Calculated properties

[r2SCAN] Ga2 La1 Ni1 Ru1 (P4/nmm), (100) surface, 4.3-Å-thick slab (remark: doubtful): electronic DOS in a window of about ±0.2 eV centered on the Fermi energy = 0.448 states/eV per atom
[BEEF-vdW] Ba1 Ca1 Zn1 (P4/nmm), (110) surface, 5.4-Å-thick slab: electronic DOS in a window of about ±0.2 eV centered on the Fermi energy = 1.203 states/eV per atom
[PBEsol] Sc5 Se4 Si1 (I4/m), (100) surface, 4.3-Å-thick slab: electronic DOS in a window of about ±0.2 eV centered on the Fermi energy = 0.578 states/eV per atom
[PBEsol] La1 Sb1 (P4/mmm), (110) surface, 17.5-Å-thick slab (remark: doubtful): electronic DOS in a window of about ±0.2 eV centered on the Fermi energy = 0.478 states/eV per atom
[HSE06] Ti2InN, (11-20) film, about 9 Å thick (on the ordered crystal's own axes), with Tl for the outermost In: electronic DOS in a window of about ±0.2 eV centered on the Fermi energy = 0.360 states/eV per atom
[r2SCAN] Al2 Nb1 Ni1 (I-4m2): electronic DOS in a window of about ±0.2 eV centered on the Fermi energy = 0.825 states/eV per atom, mean carrier speed at the Fermi energy = 3.082 10⁵ m/s
[r2SCAN] YInSn (P3m1), (11-20) surface, 9.1 Å film (remark: doubtful): electronic DOS in a window of about ±0.2 eV centered on the Fermi energy = 0.222 states/eV per atom
[PBEsol] Nb1 Ru3, (0001) slab, thickness t ≈ 9 Å: electronic DOS in a window of about ±0.2 eV centered on the Fermi energy = 0.971 states/eV per atom
[PBEsol] MnP-type RhSb, (001) surface, 12.6-Å-thick slab: electronic DOS in a window of about ±0.2 eV centered on the Fermi energy = 0.404 states/eV per atom
[HISS] Al2 B2 Fe3 (Cmmm), (110) surface, 11.4-Å-thick slab: electronic DOS in a window of about ±0.2 eV centered on the Fermi energy = 0.206 states/eV per atom, spin polarisation in the vicinity of the Fermi level = -14.46 %, largest local magnetic moment (spin contribution) = 2.752 μB
[PBEsol] Mo5 Ti1 V6 (Cmmm), (010) surface, 12.9-Å-thick slab: electronic DOS in a window of about ±0.2 eV centered on the Fermi energy = 1.131 states/eV per atom
[HISS] Pd7Cu4Ga (P-3m1), (10-10) surface, 3.7 Å film: electronic DOS in a window of about ±0.2 eV centered on the Fermi energy = 0.305 states/eV per atom
[HSE06] Cu2 La1 Ni1 (P-1), (001) surface, 12.0-Å-thick slab: electronic DOS in a window of about ±0.2 eV centered on the Fermi energy = 0.469 states/eV per atom
[HSE06] Cu3 Ir1 (R-3m), (11-20) surface, 3.9-Å-thick slab (remark: doubtful): electronic DOS in a window of about ±0.2 eV centered on the Fermi energy = 0.552 states/eV per atom
[PBEsol] Ag1 Au1 Mg2 (Fm-3m), (110) surface, 13.9-Å-thick slab: electronic DOS in a window of about ±0.2 eV centered on the Fermi energy = 0.325 states/eV per atom
[HSE06+D3(BJ)] Cr2Te2BrI (Pmm2), sheet, 2 layers: electronic DOS in a window of about ±0.2 eV centered on the Fermi energy = 0.094 states/eV per atom, spin polarisation in the vicinity of the Fermi level = 64.40 %, largest local magnetic moment (spin contribution) = 3.335 μB
[LDA] TaIr (P4/mmm), (110) surface, 4.0 Å film: electronic DOS in a window of about ±0.2 eV centered on the Fermi energy = 1.029 states/eV per atom
[HSE06] Ge2 In4 Sr3 (C2/m), (110) surface, 8.6-Å-thick slab: electronic DOS in a window of about ±0.2 eV centered on the Fermi energy = 0.329 states/eV per atom
[PBEsol] Cu3 Ni2 Pt1 (P3m1), (11-20) surface, 6.5-Å-thick slab: electronic DOS in a window of about ±0.2 eV centered on the Fermi energy = 1.054 states/eV per atom, spin polarisation in the vicinity of the Fermi level = -44.90 %, largest local magnetic moment (spin contribution) = 0.687 μB
[PBEsol] Ag5Cu4 (Fmm2), (100) surface, 7.8 Å film (remark: doubtful): electronic DOS in a window of about ±0.2 eV centered on the Fermi energy = 0.346 states/eV per atom
[r2SCAN] Mn1 Ta2 W1 (P4/mmm): electronic DOS in a window of about ±0.2 eV centered on the Fermi energy = 0.537 states/eV per atom, mean carrier speed at the Fermi energy = 5.167 10⁵ m/s, G_VRH = 91.87 GPa, Hill-averaged Young's modulus = 245.8 GPa, single-crystal elastic constant C11 = 399.9 GPa, single-crystal elastic constant C12 = 192.6 GPa
[r²SCAN+SOC] Pt4Au (I4/m), (110) surface, 13.3 Å film: electronic DOS in a window of about ±0.2 eV centered on the Fermi energy = 1.233 states/eV per atom
[HSE06] Ir1 Sc1 Y1 Zn1 (F-43m), (110) surface, 4.7-Å-thick slab: electronic DOS in a window of about ±0.2 eV centered on the Fermi energy = 0.802 states/eV per atom
[HSE06] Ge1 Ni3 Se4 (I-42m), (100) surface, 8.1-Å-thick slab: electronic DOS in a window of about ±0.2 eV centered on the Fermi energy = 0.439 states/eV per atom